First-principles data

## gaseous HCl, name: hydrogen chloride
ωB97M-V//ωB97X-D3(BJ) results
remark: the ion is at best metastable
H 1s share of the extra electron's orbital in the fragmented anion: 57 %
Cl 3p share of the extra electron's orbital in the fragmented anion: 34 %
share of the extra electron's orbital in the fragmented anion that lies outside the free atoms' occupied shells: 8 %
root-mean-square radius of the extra electron's orbital in the fragmented anion: 1.8 Å

## gaseous N2H, name: diazenyl radical
ωB97M-V//ωB97X-D3(BJ) results
H 1s share of the extra electron's orbital in the fragmented anion: 85 %
share of the extra electron's orbital in the fragmented anion that lies outside the free atoms' occupied shells: 15 %
root-mean-square radius of the extra electron's orbital in the fragmented anion: 1.6 Å